Simulation summary

Within scalar-relativistic r2SCAN, a pair of neutral N and Tl atoms in vacuum (most stable electronic state found, E = 0 for the dissociated atoms) (remark: not checked against measurements; lacks spin-orbit coupling, which matters here) is found to have a potential energy of interaction with the atoms 1.4 Å apart of 7.863 eV, a potential energy of interaction with the atoms 1.5 Å apart of 4.156 eV, a potential energy of interaction with the atoms 1.6 Å apart of 2.001 eV, a potential energy of interaction with the atoms 1.8 Å apart of -0.496 eV and a potential energy of interaction with the atoms 2 Å apart of -1.367 eV.

The reaction [C4H9S]* + MoCl5 → Cl* + [C4H9S]MoCl4 at a full inhibitor layer of butanethiol (bound by BuSH + OH* → C4H9S* + H2O; 5.6 per nm²), less one molecule per cell, on Cu2O(100) with 5.6 bridging OH per nm² (a model of copper's native oxide) (1.43 nm² cell, gas at 10 Pa) was studied in transition-state theory on optB88-vdW//r2SCAN+rVV10 (remark: not checked against measurements; from a constrained structure, not a true saddle; the products lie above the transition state; with estimated vibrations), where its log10(k/s⁻¹) from the adsorbed state at 400 °C equals 2.7.

Within r2SCAN+rVV10, a loss peak (mostly the Si-H stretch of SiH bonded to Ge and two Si) in the infrared difference spectrum (after less before, reacting groups only, field normal to the surface, 20 cm-1 line width) of the step SiH4(g) → SiH3* + H* (at two bonded surface atoms (bare Ge and bare Ge)) on otherwise H-covered Si(110) (1.3 nm² cell) (remark: not checked against measurements; this method's intensities are noisy on Si and Ge, and weak ones by twofold or more; the product may have lower forms) is found to have an IR int. loss (normalized per cell, height-matched single line) of 9.8 km/mol.

Within LAK on r2SCAN geometries, an O atom (bonded to 2 In, 1 Ga and 1 Zn at 1.87 to 2.50 Å) in reduced-density amorphous InGaZnO₄ (ρ = 5.53 g cm⁻³) (pristine, quenched model 6) (remark: such values missed their lab check; a learned potential made the glass) is found to have a nuclear quadrupole coupling constant C_Q of ¹⁷O of -2.70 MHz.

Within LDA, polar o-Hf₀.₅Zr₀.₅O₂ with 6.25% of the cations replaced by Gd and 1.56% of the O sites left vacant as compensation ((111)-oriented film at +1% epitaxial strain, biaxial, one Hf₁₅Zr₁₅Gd₂O₆₃ special quasirandom structure, uniform switching in which polar layers become spacers and vice versa) (remark: the same calculation in r2SCAN+rVV10 missed its lab check; real films switch at far lower fields) is found to have an intrinsic coercive field from the maximum slope of the switching path, forward of 9.1 MV/cm and an intrinsic coercive field from max. dE/dP along the path, backward switching of 5.3 MV/cm.

An In atom (bonded to 5 O; to 6 O without the defect; 2.60 Å from the defect) at an O vacancy (charge +2; the missing O was bonded to 2 In, 1 Ga and 1 Zn; nearest metals Zn at 2.2 Å, Ga at 2.4 Å, In at 2.4 Å, In at 2.6 Å and Zn at 3.5 Å) in amorphous multicomponent oxide with In, Ga and Zn cations in a mole ratio of 2:1:1 was studied in HSE06 on r2SCAN geometries (remark: such values missed their lab check, which had only other elements; a learned potential made the glass), where its C_Q(¹¹⁵In) equals 303 MHz.

Within r2SCAN+rVV10, wz-Al₀.₈₃Sc₀.₁₇N containing compensating V_cation (2.08% of cation sites) and V_N (2.08% of N sites) (cell and ions relaxed to zero stress, single Al₃₉Sc₈N₄₇ SQS cell) is found to have an ε⊥(0) relative to c at fixed strain of 8.86 and a low-frequency dielectric constant for E ∥ c, clamped cell of 11.48.

polar orthorhombic (Pca21) ZrO₂ with Ce on 6.25% of the cation sites (film orientation (111), biaxial strain +2%, alloy model: one Zr₃₀Ce₂O₆₄ SQS, domain state: single, tensor axes: 1 = long axis, 3 = P direction from the fluorite reference) was studied in LDA (remark: not checked against measurements), where its 33 component of the piezoelectric stress tensor e equals -1.65 C/m2, its 31 component of the piezoelectric stress tensor e equals -1.63 C/m2, its 32 component of the piezoelectric stress tensor e equals -1.81 C/m2, its 15 component of the piezoelectric stress tensor e equals -0.21 C/m2 and its 24 component of the piezoelectric stress tensor e equals 0.84 C/m2.

Within PBEsol on r2SCAN geometries, slip by 1/6[11-2] on (111) in InAs (F-43m) (in the glide set, under 3% compressive strain along the plane's normal, counting the work against that constant stress) (remark: not checked against measurements) is found to have an unstable SFE with out-of-plane relaxation only of 1147 mJ/m² and a generalised stacking fault energy at complete slip, with relaxation restricted to the normal direction of 42.6 mJ/m².

Within r2SCAN, oxygen vacancy (V_O) in amorphous indium gallium oxide with In:Ga = 1:5 (mean across samples, EF at CBM, reservoir ½O₂) (remark: a learned potential made the glass; not checked against measurements) is found to have a combined formation (lowest) and long-range migration energy, E_f + Eb, in the +2 charge state of 4.12 eV.

Within a collision-limit estimate on ωB97M-V//PBE0-D3(BJ), the gas-phase reaction TaCl2 → TaCl + Cl (remark: not checked against measurements; unsure, as CCSD(T) disagrees; a ground state's spin is unsure; spin-orbit coupling is treated only roughly; the program warned about an electronic state) is found to have a log₁₀ of the upper-bound high-pressure-limit rate coefficient in s⁻¹ at 200 °C of -39.9, a log₁₀ of the upper-bound high-pressure-limit rate coefficient in s⁻¹ at 300 °C of -30.1 and a log₁₀ of the upper-bound high-pressure-limit rate coefficient in s⁻¹ at 400 °C of -23.2.

Al3/Al(111) (no reaction with the surface) was studied in PBEsol (remark: the same calculation in r2SCAN+rVV10 missed its lab check), where its energy of the heaped or upright form less the flat-lying form equals 1.19 eV.

Within r2SCAN+rVV10, single Ta atom on bicrystalline freestanding monolayer h-BN, 21.8° tilt boundary, 5-7 ring structure with N-N bonds (transition state for permeation through the layer) is found to have a height relative to the layer mid-plane (negative below) of 1.71 Å, a Bader effective charge of Ta, positive for electron loss of 0.68 e, a local magnetic moment on the Ta atom from Hirshfeld partitioning of 2.37 μB, a total magnetisation of 3 μB, a minimum Ta–N separation of 2.17 Å and a minimum Ta–B separation of 2.26 Å.

Within r2SCAN, the sulfur–hydrogen complex (S_O–Hᵢ) in monoclinic HfO₂ (charge -1, at a 3-fold site of O, C1 symmetry, local vibrational mode: the 3rd highest of 3) is found to have a harmonic isotopic shift on replacing ¹⁶O with ¹⁸O at a site 2.28 Å from the defect's H of -3.3 cm⁻¹.

A silver interstitial defect in 4H-SiC (overall spin moment 0 μB when the defect charge is +1, 1 μB when it is 0) was studied in r2SCAN (remark: one charge is never the lowest (negative U); one vibration describes it poorly; from an extrapolated curve; such barriers missed their lab check, and real ones can be far lower), where its classical electron trapping barrier from configuration-coordinate potential energy curves, defect charge +1 before capture equals 0.23 eV, its Marcus activation energy for electron capture by the defect in charge state +1 equals 0.03 eV and its Marcus activation energy for hole capture by the defect in charge state 0 equals 0.17 eV.

Within HSE06-D3(BJ)//r2SCAN+rVV10, the reaction O-H* + MoO2Cl2 → O-MoO2Cl* + HCl at a full inhibitor layer of butanoic acid (bound by nPrCOOH + OH* → C4H7O2* + H2O; 3.4 per nm²), less one molecule per cell, on amorphous SiO₂ with 4.1 OH per 100 Å² of surface (1.45 nm² surface unit cell) (remark: not checked against measurements; one patch of a glass that a learned potential made; the slab has a lower form) is found to have an ETS relative to the separated reactants of -0.28 eV, an energy barrier with respect to the adsorbed state of 0.51 eV, an E(adsorbed products) − E(separated reactants) of -0.48 eV and a reaction energy between isolated reactants and isolated products of -0.26 eV.

Within rev-vdW-DF2//r2SCAN+rVV10, the reaction Hf(OtBu)4 → Hf(OtBu)3* + OtBu* (Hf(OtBu)4 = tetrakis(tert-butoxo)hafnium) at a full inhibitor layer of pyridine (bound by pyridine → pyridine*; 2.5 per nm²), less one molecule per cell, on clean Ru(0001) (1.57 nm² surface unit cell) (remark: not checked against measurements) is found to have an E(adsorbed products) − E(separated reactants) of -0.63 eV.

Within ωB97X-D3(BJ), gaseous LiF⁻ (doublet, anion of: lithium fluoride) is found to have a zero point energy (ZPE) of 0.048 eV and a harmonic frequency of 768 cm⁻¹.

An O atom (in C2F3O; bonded to C, and to Si of the surface) of reacted CF3COOH (split into OH (on Si) and C2F3O (on Ni and Si)) on clean (010)-oriented NiSi surface (Pnma convention, b shorter than a and c) (adsorbate coverage of 0.89 per nm²) was studied in r2SCAN on r2SCAN+rVV10 geometries (remark: the thin slab distorts; the surface is metastable, as it has a lower form; other products may be lower), where its Bader effective charge of oxygen in the ground state equals -1.37 e, its Bader charge of O with the core hole (hole charge included) equals -0.84 e and its Bader electrons gained by the adsorbate upon core-hole creation (overestimates the charge transfer) equals 0.64.

the gas-phase ion-pair formation e⁻ + MnH2 → MnH⁺ + H⁻ + e⁻ was studied in r2SCAN-D4//ωB97X-D3(BJ) (remark: not checked against measurements), where its minimum energy thermochemically required for the reaction at 0 K equals 9.32 eV.

The ligand transfer F* + AlCl(CH3)2 → Cl* + AlF(CH3)2, which hands Cl to a top Ga atom (originally bonded to 3 F and 2 O; already with 2 Cl in place of as many F) on surface-fluorinated β-Ga₂O₃(010), 11.6 F nm⁻² (surface unit cell of 1.37 nm²) was studied in ωB97M-V//r2SCAN+rVV10 (remark: r2SCAN+rVV10 missed its lab check on barriers; a higher saddle may lie on the way; other bonds change too; the surface is metastable, as it has a lower form), where its transition-state energy relative to the adsorbed products equals 0.32 eV.

the reaction Ir(C2H4)2(Cp)* → Ir(C2H4)(Cp)* + C2H4* on Ir(111) was studied in harmonic transition-state theory on rev-vdW-DF2 (remark: this method missed its lab check on barriers; only an estimate, as no saddle converged), where its log10 kf(200 °C) in s⁻¹ equals 3.1, its log10 kf(300 °C) in s⁻¹ equals 5.2, its log10 kf(400 °C) in s⁻¹ equals 6.7, its lg(k_rev/s⁻¹) at 300 °C, site-normalised, unit coverages equals -17.4 and its log10 of the fraction of gas-phase collisions with the surface that lead to reaction at 300 °C equals -4.2.

Within ωB97M-V//ωB97X-D3(BJ), the gas-phase ion-pair formation e⁻ + GaCl(OiPr) → GaCl⁻ + OiPr⁺ (rearranged) + e⁻ (remark: not checked against measurements) is found to have a minimum energy thermochemically required for the reaction at 0 K of 6.85 eV.

Within RPBE//rev-vdW-DF2, cyclo[CH(O)CH₂CHCHCHCH](ads) on Mo(110) (remark: the same calculation in rev-vdW-DF2 missed its lab check) is found to have a formation energy taking H₂O(g), CH₄(g) and H₂(g) as reference states of 6.35 eV.